Calculated properties

Zr3Nb3Sn2Pb in P-62m by HSE06 hybrid DFT => ΔE$_f$ -0.21 eV atom⁻¹
(100)-oriented Ga$_3$PtBa surface in I4mm, No. 107, film 6.7 angstroms in thickness by DFT (PBEsol) => surface energy γ 0.92 J m-2
(100)-oriented Bi$_2$CuY surface in P4/nmm, No. 129, film 4.5 angstroms in thickness by r2SCAN+D3(BJ) => IP 4.09 eV
Mn$_3$Nb$_6$O$_{11}$ in P-3m1, No. 164, neutral $\mathrm{v_{O}}$ center (next to 2 Mn and 2 Nb), supercell size: 40 atoms, reference: pure elements by r2SCAN+rVV10 (remark: not the ground state; doubtful: it includes the strain energy of another functional's geometry) => E$_f$ 5.84 eV
W$_2$NiCoP$_4$ in P-3m1, No. 164 by M11-L => density of states N(E) averaged over approximately E$_F$ ± 0.4 eV 0.275 states/eV per atom
(110)-oriented Fe$_2$MnB surface in I-4, No. 82, film 11.8 angstroms in thickness by HSE06 hybrid DFT => density of states N(E) averaged over approximately E$_F$ ± 0.2 eV 0.230 states/eV per atom, DOS spin polarization near E$_F$ 11.25 %, maximum local spin moment 3.961 Bohr magnetons
beta-Ni$_2$P$_2$O$_7$, neutral $\mathrm{v_{O}}$ center (site 3 of 3), supercell size: 33 atoms, reference: pure elements by r2SCAN meta-GGA (remark: not the ground state) => E$_f$ 4.32 eV
(110)-oriented Hf$_4$CN surface in I4$_1$md, No. 109, film 8.0 angstroms in thickness by optB88-vdW => density of states N(E) averaged over approximately E$_F$ ± 0.2 eV 0.729 states/eV per atom
Al$_6$Cu$_3$Rh in P3m1, No. 156 by HISS => density of states N(E) averaged over approximately E$_F$ ± 0.4 eV 0.145 states/eV per atom
ZnCo$_4$Hf$_5$ in P4/mmm, No. 123 by DFT (PBEsol) => elastic constant C$_{13}$ 121.8 GPa, elastic constant C$_{33}$ 183.2 GPa, elastic constant C$_{44}$ 55.34 GPa, maximum local spin moment 0.880 Bohr magnetons, VRH Poisson's ratio 0.351, longitudinal wave speed c$_L$ in a polycrystal 4.173 km s⁻¹
HfCuKS$_3$ in Cmcm, No. 63, neutral $\mathrm{Hf_{Cu}}$ center, supercell size: 36 atoms by r2SCAN meta-GGA => average outward displacement of the defect's nearest neighbors 0.120 Å, maximum host-atom displacement 0.194 Å
HfCo2P2 in P-3m1 by HSE06 hybrid DFT => calculated band-gap energy 0.00 eV
Cu3Au-type Ni$_3$Pt, $\mathrm{Mg_{Pt}}$ center, sublattice concentration 1/8 by DFT (PBEsol) => unit-cell parameter a 3.600 Å, mean distance between the dopant and its 12 nearest neighbours 2.555 Å, relative variation of the volume per atom -0.053 %
(110)-oriented Sn$_2$Ir$_2$Ca surface in P4/nmm, No. 129, film 6.5 angstroms in thickness by HSE06 hybrid DFT => workfunction 3.81 eV
Al$_2$Zn$_2$MgBa in P-3m1, No. 164, $\mathrm{In_{Zn}}$ center, sublattice concentration 1/8 by PET-OMat-S (machine-learned potential) => energy of substitution 0.09 eV
CoNb$_2$TiHf$_3$Sb$_2$ in Amm2, No. 38 by HSE06 hybrid DFT => density of states N(E) averaged over approximately E$_F$ ± 0.4 eV 0.422 states/eV per atom, mixing energy relative to Hf$_3$Ti$_3$CoSb$_2$ and Hf$_3$Nb$_3$CoSb$_2$ in the P-62m structure -3.622 meV/atom
(110)-oriented Mo$_2$WTa$_3$ surface in P4/mmm, No. 123, film 9.0 angstroms in thickness by SevenNet-0 (machine-learned potential) => surface energy γ 2.69 J m-2
(10-10)-oriented Nb$_6$C$_5$N surface in P-31m, No. 162, film 4.6 angstroms in thickness by DFT (PBEsol) => density of states N(E) averaged over approximately E$_F$ ± 0.2 eV 0.927 states/eV per atom
Hg$_3$MgSe$_2$Te$_2$ in Pmm2, No. 25, $\mathrm{Cu_{Hg}}$ center (next to 2 Se and 2 Te), sublattice concentration 1/12 by r2SCAN meta-GGA => unit-cell parameter a 4.454 Å, cell length b 4.426 Å, cell parameter along the c axis 12.57 Å, mean distance between the dopant and its 4 nearest neighbours 2.499 Å, relative variation of the volume per atom -2.425 %
(100)-oriented CrInO$_3$ surface in Pnma, No. 62, film 10.7 angstroms in thickness by optB88-vdW (remark: not the ground state) => magnetic moment 0.60 μB per atom
(100)-oriented GeO$_2$ surface in Pna2$_1$, No. 33, film 5.2 angstroms in thickness by HSE06 hybrid DFT => mean NN distance 1.737 Å, height difference between the highest and lowest nuclei in the film 2.961 Å, shortest interatomic distance d$_{min}$ 1.720 Å
ZnCo$_2$Sc$_3$ in P4/mmm, No. 123 by MACE-MPA-0 (machine-learned potential) => ΔE$_f$ -0.37 eV atom⁻¹
Ga$_2$RuCa in R-3m, No. 166 by GAM => density of states N(E) averaged over approximately E$_F$ ± 0.4 eV 0.541 states/eV per atom
CoFe$_7$ in I4/mmm, No. 139 by DFT (PBEsol) => density of states N(E) averaged over approximately E$_F$ ± 0.2 eV 0.876 states/eV per atom, DOS spin polarization near E$_F$ 33.70 %, arithmetic mean of the Voigt and Reuss shear moduli 100.3 GPa, isotropic Young's modulus in the Voigt–Reuss–Hill (VRH) scheme 258.8 GPa, elastic constant C$_{11}$ 351.5 GPa, elastic constant C$_{12}$ 109.8 GPa
Hf2ZrNi2Si3 in C2/m by r2SCAN+rVV10 => ΔE$_f$ -0.94 eV atom⁻¹
AuAgBiSe3 in P21/m, (010) surface, 8.2 Å film by MS-B86bl => conduction band minimum below the vacuum level 4.08 eV
(11-20)-oriented Al$_3$InP$_2$Sb$_2$ surface in R3m, No. 160, film 4.2 angstroms in thickness by PBEsol+D3 => IP 5.35 eV
(11-20)-oriented AgIrLa$_2$ surface in R-3m, No. 166, film 12.6 angstroms in thickness by BEEF-vdW => density of states N(E) averaged over approximately E$_F$ ± 0.2 eV 0.615 states/eV per atom
Co$_2$Fe$_2$Ge in R-3m, No. 166 by HSE06 hybrid DFT (remark: doubtful: it includes the strain energy of another functional's geometry) => ΔE$_f$ -0.25 eV atom⁻¹
Mg3Cd3S4Te2 in Cm, neutral Mg interstitial, 36-atom cell by DD-r2SCANH (remark: doubtful: a label or description may not fit the structure that was computed) => calculated largest E$_g$ near the Fermi energy 0.836 eV, calculated energy gap between occupied and unoccupied states 0.720 eV
MoNa$_5$NO$_4$ in Cmcm, No. 63, $\mathrm{C_{N}}$ center, sublattice concentration 1/4 by RS-DDH => net spin magnetisation per cell 1 Bohr magnetons
Ga$_2$Al$_3$N$_3$As$_2$ in C2, No. 5 by r2SCAN meta-GGA => ΔE$_f$ -0.67 eV atom⁻¹